{"compound": "Na7LiB4O10", "space_group": "P1", "system": "+1% biaxial strain in the (001) plane", "method": "SevenNet-l3i5 (machine-learned potential)", "energy relative to the unstrained cell [meV/atom]": 0.413, "mean in-plane stress, positive in tension [GPa]": 0.555}
{"compound": "MoTeO6", "space_group": "Pmn21", "system": "+2% biaxial strain in the (010) plane", "method": "rev-vdW-DF2", "energy relative to the unstrained cell [meV/atom]": 6.848, "mean in-plane stress, positive in tension [GPa]": 4.517}
{"compound": "high tridymite (SiO2)", "system": "+0.8% biaxial strain in the (10-10) plane", "method": "DFT-PBE", "energy relative to the unstrained cell [meV/atom]": 1.468, "mean in-plane stress, positive in tension [GPa]": 1.777}
{"compound": "zinc blende BeSe", "system": "-1.2% uniaxial strain along [111]", "method": "rSCAN", "energy relative to the unstrained cell [meV/atom]": 1.337, "uniaxial stress, positive in tension [GPa]": -2.012}
{"compound": "Sb2Se3", "space_group": "Pnma", "system": "+1.5% uniaxial strain along [010]", "method": "MACE-MPA-0+D3(BJ) (machine-learned potential)", "energy relative to the unstrained cell [meV/atom]": 0.747, "uniaxial stress, positive in tension [GPa]": 0.572}
{"compound": "beta-CsPbI3", "system": "-4.5% biaxial strain in the (001) plane, other dimensions held", "method": "vdW-DF2", "energy relative to the unstrained cell [meV/atom]": 30.68, "mean in-plane stress, positive in tension [GPa]": -2.396}
{"compound": "NbWMo2S8", "space_group": "P3m1", "system": "+1% biaxial strain in the (0001) plane", "method": "PBE+D3(BJ)", "energy relative to the unstrained cell [meV/atom]": 2.683, "mean in-plane stress, positive in tension [GPa]": 2.634}
{"compound": "Ta4Nb3C7", "space_group": "R-3m", "system": "+3% biaxial strain in the (0001) plane", "method": "PET-MAD-S 1.6 (machine-learned potential)", "energy relative to the unstrained cell [meV/atom]": 22.31, "mean in-plane stress, positive in tension [GPa]": 11.33}
{"compound": "MnFe6Pt2Pd", "space_group": "P4mm", "system": "-0.5% uniaxial strain along [001]", "method": "SevenNet-l3i5 (machine-learned potential)", "remark": "doubtful: it relaxed to a cell whose proportions differ from the given one's by over 8%", "energy relative to the unstrained cell [meV/atom]": 0.020, "uniaxial stress, positive in tension [GPa]": -0.123}
{"compound": "LaCeH6", "space_group": "R-3m", "system": "-1.2% biaxial strain in the (11-20) plane", "method": "PET-OMat-S (machine-learned potential)", "energy relative to the unstrained cell [meV/atom]": 1.355, "mean in-plane stress, positive in tension [GPa]": -1.839}
{"compound": "rhodochrosite (MnCO3)", "system": "-1% biaxial strain in the (10-10) plane", "method": "MACE-MPA-0 (machine-learned potential)", "energy relative to the unstrained cell [meV/atom]": 1.018, "mean in-plane stress, positive in tension [GPa]": -1.491}
{"compound": "cubic SrTiO3", "space_group": "Pm-3m", "system": "-0.8% uniaxial strain along [110]", "method": "DFT-PBE", "energy relative to the unstrained cell [meV/atom]": 0.673, "uniaxial stress, positive in tension [GPa]": -2.172}
{"compound": "ZrPtS4", "space_group": "P2/m", "system": "-3% uniaxial strain along [010]", "method": "PBE+D3(BJ)", "energy relative to the unstrained cell [meV/atom]": 8.656, "uniaxial stress, positive in tension [GPa]": -4.653}
{"compound": "CaV2O6", "space_group": "C2/m", "system": "+1% uniaxial strain along [001]", "method": "SevenNet-l3i5 (machine-learned potential)", "energy relative to the unstrained cell [meV/atom]": 0.242, "uniaxial stress, positive in tension [GPa]": 0.503}
{"compound": "ZrSn3S8", "space_group": "R-3m", "system": "+3% biaxial strain in the (0001) plane", "method": "PET-OMAD-S+D3(BJ) (machine-learned potential)", "energy relative to the unstrained cell [meV/atom]": 12.15, "mean in-plane stress, positive in tension [GPa]": 2.885}
{"compound": "MgSnO2", "space_group": "P21/m", "system": "-1% uniaxial strain along [010]", "method": "MACE-MPA-0 (machine-learned potential)", "energy relative to the unstrained cell [meV/atom]": 0.246, "uniaxial stress, positive in tension [GPa]": -0.481}